{"formula": "YZr2B6", "sg": "P6/mmm", "case": "(30-32) slab", "xc": "DFT (r2SCAN)", "work function [eV]": 3.44}
{"formula": "HgGeSe", "sg": "P21/m", "xc": "r2SCAN+rVV10, with independent particles", "film's extinction coefficient k at 193 nm": 1.88, "film's refractive index n at 193 nm": 0.93, "thickness for an optical density of 3 at 193 nm [nm]": 60}
{"formula": "Sn4GePI", "sg": "Fdd2", "xc": "r2SCANh", "net moment [μB/atom]": 0.00}
{"formula": "NbWS4", "sg": "P-6m2", "xc": "vdW-DF3-opt2", "density [g/cm³]": 6.06, "energy above competing phases [meV/atom]": 21, "states at Fermi level [per eV per atom]": 0.44}